DFT results

Al2As3K3 in P21/m; r2SCAN+rVV10 shifted to the HSE06 gap; refractive index at 589 nm (nearly perpendicular to the bc plane) 2.77; refractive index at 589 nm (at 8° from c) 2.99; refractive index at 589 nm (along b) 3.08
BaSb in P-62m; r2SCAN+rVV10 shifted to the HSE06 gap; refractive index at 589 nm (across c) 2.89; refractive index at 589 nm (along c) 5.34
Cl6InPbY in P-31c; r2SCAN+rVV10 shifted to the HSE06 gap; refractive index at 589 nm (across c) 1.98; refractive index at 589 nm (along c) 1.93
ErNaO8S2 in P21/m; r2SCAN shifted to the HSE06 gap; refractive index at 589 nm (along b) 1.61; refractive index at 589 nm (at 32° from a) 1.62; refractive index at 589 nm (at 40° from c) 1.67
CaHo2S4 in Pnma; r2SCAN shifted to the HSE06 gap; refractive index at 589 nm (along a) 2.50; refractive index at 589 nm (along b) 2.53; refractive index at 589 nm (along c) 2.43
Ba2Br6Co in P21/c; r2SCAN+U+rVV10 shifted to the HSE06 gap; refractive index at 589 nm (at 13° from a) 1.92; refractive index at 589 nm (along b) 1.93; refractive index at 589 nm (at 46° from c) 1.94
O8V3Zn2 in C2/m; r2SCAN+U shifted to the HSE06 gap; refractive index at 589 nm (at 12° from a) 2.22; refractive index at 589 nm (along b) 2.37; refractive index at 589 nm (at 25° from c) 2.66
InO3Rh in Pnma; r2SCAN shifted to the HSE06 gap; refractive index at 589 nm (along a) 2.85; refractive index at 589 nm (along b) 2.91; refractive index at 589 nm (along c) 2.83
ordered CrSn0.5Ge0.5O4 in C2/m; r2SCAN+U shifted to the HSE06 gap; refractive index at 589 nm (at 13° from a) 2.42; refractive index at 589 nm (along b) 2.82; refractive index at 589 nm (at 14° from c) 3.23
gamma-lithium metaaluminate; r2SCAN shifted to the HSE06 gap; refractive index at 589 nm (across c) 1.60; refractive index at 589 nm (along c) 1.59 [measured: refractive index = 1.6197 (γ, single crystal, at 633 nm, in the basal plane), refractive index = 1.6014 (γ, single crystal, at 633 nm, along c)]
K3AmSb2O6 in P-3m1; r2SCAN shifted to the HSE06 gap; refractive index at 589 nm (across c) 1.92; refractive index at 589 nm (along c) 1.83
CuAlSeS in Cc; r2SCAN shifted to the HSE06 gap; refractive index at 589 nm (along c) 2.56; refractive index at 589 nm (along b) 2.59; refractive index at 589 nm (perpendicular to the bc plane) 2.61
Na2AgHgF8 in P-1; r2SCAN shifted to the HSE06 gap; refractive index at 589 nm (at 47° from b) 1.47; refractive index at 589 nm (at 45° from a) 1.91; refractive index at 589 nm (at 43° from b) 2.00
Cu2InAlSe3S in P1; r2SCAN shifted to the HSE06 gap; refractive index at 589 nm (at 21° from c) 2.93; refractive index at 589 nm (at 31° from a) 2.95; refractive index at 589 nm (at 34° from b) 2.97
Cs2K4Mg2O5 in C2/m; r2SCAN shifted to the HSE06 gap; refractive index at 589 nm (along b) 1.75; refractive index at 589 nm (at 36° from c) 1.76; refractive index at 589 nm (at 38° from a) 1.80
BiBr6Sc in C2; r2SCAN+rVV10 shifted to the HSE06 gap; refractive index at 589 nm (perpendicular to the ab plane) 2.13; refractive index at 589 nm (along a) 2.24; refractive index at 589 nm (along b) 2.24
CsS8Tl2U3 in Cm; r2SCAN+rVV10 shifted to the HSE06 gap; refractive index at 589 nm (at 3° from a) 1.21; refractive index at 589 nm (nearly perpendicular to the ab plane) 2.37; refractive index at 589 nm (along b) 2.53
TlV4O8 in Cm; r2SCAN+U shifted to the HSE06 gap; refractive index at 589 nm (at 21° from c) 2.44; refractive index at 589 nm (along b) 2.41; refractive index at 589 nm (at 24° from a) 2.68
F7Fr3Y in Cm; r2SCAN shifted to the HSE06 gap; refractive index at 589 nm (at 17° from c) 1.52; refractive index at 589 nm (at 59° from a) 1.55; refractive index at 589 nm (along b) 1.63
SrAgBiTe3 in P21/m; r2SCAN shifted to the HSE06 gap + spin-orbit coupling; refractive index at 589 nm (along b) 3.96; refractive index at 589 nm (at 28° from a) 4.08; refractive index at 589 nm (at 15° from c) 4.75
As3CsMn4 in P4/mmm; r2SCAN shifted to the HSE06 gap; refractive index at 589 nm (across c) 3.54; refractive index at 589 nm (along c) 3.57
Ba3GeI2 in Fddd; r2SCAN+rVV10 shifted to the HSE06 gap; refractive index at 589 nm (along a) 2.71; refractive index at 589 nm (along b) 2.37; refractive index at 589 nm (along c) 2.40
BaF4 in R-3m; r2SCAN shifted to the HSE06 gap; refractive index at 589 nm (across c) 1.51; refractive index at 589 nm (along c) 3.77
O9RhV3 in C2/c; r2SCAN shifted to the HSE06 gap; refractive index at 589 nm (at 14° from a) 2.50; refractive index at 589 nm (along b) 2.52; refractive index at 589 nm (at 50° from c) 2.57